First-principles data

Calculations on the (110) surface of chalcopyrite CuGaSe2 in I-42d (5.9 Å film) with DFT-r2SCAN yield a surface energy of 0.41 J/m2.
With DFT (LDA), we obtain for a neutral vacancy on the Mg sublattice (14-fold site) in hexagonal CaMg6Cu6 in P6/mmm (39-atom cell) a density of states within about 0.4 eV of the Fermi level of 0.406 states/eV per atom.
Experiment gives Ti (phase not stated) a mean surface energy of 1.69 J/m² (at melting point). With DFT-r2SCAN, we obtain for a (10-11)-oriented surface of omega-phase Ti (20.5 Å film) a surface energy of 2.21 J/m2.
With DFT-HSE06, we obtain for a (10-10)-oriented surface of hexagonal NiIn6Bi2 in P-62m (13.8 Å film) (remark: doubtful: it includes the strain energy of another functional's geometry) a surface energy of 0.35 J/m2.
With MACE-MPA-0 (machine-learned potential), we obtain for a (11-20)-oriented surface of hexagonal TiS in P63/mmc (14.4 Å film) a surface energy of 1.12 J/m2.
With DFT-HSE06, we obtain for a neutral Se vacancy in a sheet of Ga2TeSe (32-atom cell) an electron affinity of 4.40 eV.
Calculations on a (100) surface slab of Cs2MoOF5 (about 10 Å thick ({110} on the underlying cubic axes)) with vdW-DF-cx yield a calculated band gap of 0.74 eV.
Calculations on neutral Sr on the Bi site (site 2 of 2) in rhombohedral Sr3BiO6 in R-3 (40-atom cell, from the pure elements) with DFT (LDA) (remark: doubtful: it includes the strain energy of another functional's geometry) yield a formation energy of 1.46 eV.
With DFT-HSE06, we obtain for a (10-10)-oriented surface of hexagonal SrAgIn in P-62m (20.2 Å film) a density of states within about 0.2 eV of the Fermi level of 0.493 states/eV per atom.
With DFT-HSE06, we obtain for substitutional Zr on the Ru site in rutile RuO2 (1 in 8) a substitution energy of -6.12 eV.
Calculations on a (1 0 0)-oriented surface of tetragonal AgCd2AlO4 in I-42m (10.1 Å film) with DFT-r2SCAN yield a calculated band gap of 0.62 eV.
With AM05, we obtain for rhombohedral TiPd4Al3 in R-3m a density of states within about 0.4 eV of the Fermi level of 0.557 states/eV per atom.
Calculations on the (11-20) surface of RbKZn2P2 in P-3m1 (6.1 Å film) with DFT-r2SCAN yield a mean distance to the nearest neighbour of 2.586 Å, a distance between the film's outermost nuclei of 4.984 Å and a shortest distance between two atoms of 2.192 Å.
With DFT-HSE06, we obtain for orthorhombic ordered K2LiAl0.5Ga0.5P2 in I222 a mean electron effective mass of 0.68 m_e.
With PET-OMat-S (machine-learned potential), we obtain for Cd substituting for Al in HfFePdAl in I-4m2 (1 in 8) a substitution energy of 1.35 eV.
Calculations on a (1 0 0)-oriented surface of tetragonal PuIr2Si2 in P4/nmm (4.1 Å film) with DFT-PBEsol (remark: not the ground state) yield a surface energy of 1.87 J/m2.